First-principles data

| compound | symmetry | case | functional | substitution energy E_sub [eV] |
|---|---|---|---|---|
| Ca₃N₃W | P6₃/m, hexagonal | O atom occupying a N lattice site, site fraction 1/12 | HSE06 | -1.88 |